Computed values

* ZrFeNi2Pd2 in Imm2: PET-OMat-S (machine-learned potential) (remark: doubtful: the cell and its end members may not have kept one structure) energy of mixing from ZrFeNi4 and ZrFePd4 in the F-43m structure 3.443 meV/atom